Computed values

Crystal & System & Functional & Remark & Overall reaction energy per atom removed [eV] \\
\hline
β-ZrF4(100) with one added ZrF4 unit & reaction Zr* + 4 F* + 4 SiBr4(g) → ZrBr4(g) + 4 SiFBr3(g) at the added Zr atom (originally bonded to 6 F), cell area 1.54 nm² & ωB97M-V//r²SCAN+rVV10 & r2SCAN+rVV10 missed its lab check on which materials etch & 0.75 \\